Computed values

PET-OMat-S (machine-learned potential) run on Si3GeSn2 (P3m1), -3% biaxial strain in the (0001) plane, other dimensions held finished: energy relative to the unstrained structure = 19.83 meV/atom, ⟨σ∥⟩ (tension positive) = -4.349 GPa
DFT (PBEsol) run on Hg3Zn4Te7 (R3m, no. 160), -1.5% biaxial strain parallel to (0001) finished: energy relative to the unstrained structure = 3.853 meV/atom, ⟨σ∥⟩ (tension positive) = -1.305 GPa
DFT (PBEsol) run on Li2ZnTi3O8 (P2_13, no. 198), -0.8% biaxial strain parallel to (001) finished: energy relative to the unstrained structure = 0.729 meV/atom, ⟨σ∥⟩ (tension positive) = -1.423 GPa
DFT-LDA run on zinc-blende HgS, +1.5% biaxial strain parallel to (001) finished: energy relative to the unstrained structure = 1.394 meV/atom, ⟨σ∥⟩ (tension positive) = 0.621 GPa
MACE-MPA-0 (machine-learned potential) run on Fe5Pt4Ni (Pmmm, no. 47), +1.2% biaxial strain parallel to (001) finished: energy relative to the unstrained structure = 4.070 meV/atom, ⟨σ∥⟩ (tension positive) = 3.975 GPa
r2SCAN meta-GGA run on rutile MgF2 (P4_2/mnm, no. 136), +1% biaxial strain parallel to (110) finished: energy relative to the unstrained structure = 1.733 meV/atom, ⟨σ∥⟩ (tension positive) = 2.513 GPa
PET-MAD-S 1.6 (machine-learned potential) run on delta-VPO5, uniaxially strained by +2% along [001] finished: energy relative to the unstrained structure = 2.731 meV/atom, applied uniaxial stress (σ > 0 for tension) = 3.402 GPa
r2SCAN meta-GGA run on SrHOCl (P6_3mc, no. 186), +2.25% (11-20) biaxial strain, out-of-plane dimension fixed finished: energy relative to the unstrained structure = 4.277 meV/atom, ⟨σ∥⟩ (tension positive) = 1.810 GPa
DFT (PBEsol) run on Ta3Nb2VAs3P3 (C2), +4.5% uniaxial strain along [001] finished: energy relative to the unstrained structure = 29.23 meV/atom, applied uniaxial stress (σ > 0 for tension) = 12.65 GPa
N12 run on Cu2ZnGeTe4 (I-42m), +1% biaxial strain in the (110) plane finished: energy relative to the unstrained structure = 1.321 meV/atom, ⟨σ∥⟩ (tension positive) = 0.929 GPa
SevenNet-0 (machine-learned potential) run on Y2CoPdC (P4/mmm), +1% biaxial strain in the (001) plane finished: energy relative to the unstrained structure = 2.549 meV/atom, ⟨σ∥⟩ (tension positive) = 2.263 GPa
PBEsol+D3(BJ) run on ordered GaTe0.5S0.5 (R3m, no. 160), uniaxially strained by -3% along [1-100] finished: energy relative to the unstrained structure = 5.736 meV/atom, applied uniaxial stress (σ > 0 for tension) = -2.459 GPa
DFT (PBEsol) run on Hg4SSe2Te (R3m), +0.75% biaxial strain in the (10-10) plane finished: energy relative to the unstrained structure = 0.537 meV/atom, ⟨σ∥⟩ (tension positive) = 0.444 GPa
DFT (PBEsol) run on ilmenite-type CaSnO3, -3% biaxial strain parallel to (0001) finished: energy relative to the unstrained structure = 23.24 meV/atom, ⟨σ∥⟩ (tension positive) = -9.197 GPa
MACE-MPA-0+D3(BJ) (machine-learned potential) run on Bi4STe5 (Cm), +0.75% shear strain between [010] and [001] finished: energy relative to the unstrained structure = 0.123 meV/atom, tangential stress = 0.160 GPa
Stillinger-Weber (force field) run on ordered Hg0.25Zn0.75S (P3m1, no. 156), +1% biaxial strain parallel to (0001) finished: energy relative to the unstrained structure = 1.652 meV/atom, ⟨σ∥⟩ (tension positive) = 1.283 GPa